Compound; Space group; Theory; Remark; Result
AgNi(SO4)F; P-1; r2SCAN+U; -; valence-band separation Ev1 − Ev2 within the VBM spin channel 0.00 eV
orthorhombic ZrMn5Ga7; #44; DFT (r2SCAN); -; resistivity × MFP, worst axis 42.8 ×10⁻¹⁶ Ω m²
YPdPtIn; P-6m2; DFT (r2SCAN); metallic, and in good metals electrons carry most of the heat; "ratio of bulk to shear moduli (K/G) 3.21; longitudinal elastic wave velocity (vl) 4.07 km s⁻¹; shear wave velocity 1.91 km s⁻¹; vm 2.15 km s⁻¹; Debye temp. 235 K; theoretical minimum κL 0.59 W/m-K"
Y3Pt2CuIn3; P-62m; DFT (r2SCAN); -; "width of the hyperbolic region 0.00 eV; average interband ε₂ between 800 and 2500 nm 26"
trigonal Rb3HCl2; #164; r2SCAN+rVV10; -; "avg. Bader charge (Rb) 0.83 e; avg. Bader charge (H) -0.78 e; avg. Bader charge (Cl) -0.85 e"
SrCaAgZn; F-43m; DFT (r2SCAN); -; "small-sphere absorption in water over the 400–700 nm range 36 μm²/μm³; small-sphere absorption in water over the 700–1350 nm range 7.2 μm²/μm³"
orthorhombic Ag2Cr3TaS8; #17; DFT (r2SCAN); -; density of states at the Fermi energy including spin-orbit interaction 0.12 per eV per atom
orthorhombic Zr3Cu6Ga5; #71; DFT (r2SCAN); -; "perceptual lightness L* 77; CIELAB red-green coordinate a* 0.00; CIELAB b* 7; chroma C* 7"
Sr5In5Sn; P-6m2; DFT (r2SCAN); -; bulk modulus B 34 GPa
orthorhombic Ta3Mo2B6; #65; DFT (r2SCAN); -; resistivity × MFP, worst axis 15.9 ×10⁻¹⁶ Ω m²
monoclinic RhPt7B3; #8; DFT (r2SCAN); -; "Rh 4d projected DOS at the Fermi level (states/eV per Rh atom) 0.74; Pt 5d projected DOS at the Fermi level (states/eV per Pt atom) 0.46; B 2p projected DOS at the Fermi level (states/eV per B atom) 0.12"
monoclinic KSn(C2O4)F; #14; r2SCAN+rVV10; -; "C–O nearest-neighbor distance 1.23 angstrom; Sn–F nearest-neighbor distance 2.03 angstrom; K–F nearest-neighbor distance 2.64 angstrom"